Calculated properties

gas-phase dissociative ionization e⁻ + Al(OiPr)3 → Al(OiPr)2⁺ (rearranged) + OiPr + 2 e⁻
functional: PBE0-D3(BJ)//ωB97X-D3(BJ)
remark: not checked against measurements
thermochemical reaction threshold ΔE(0 K): 11.25 eV